- TcAgF6 (R-3): OFR2 theoretical energy gap 0.0 eV
- ScRuZn5 (P4/mmm), -1.2% biaxial strain in the (001) plane: HSE theoretical energy gap 0.0 eV
- Ag2 Al2 S5 Zn1 (Cm): HSE theoretical energy gap 2.4 eV
- Al3 As2 B4 P5 (Imm2), +1.5% biaxial strain in the (010) plane: GGA-PBEsol theoretical energy gap 0.0 eV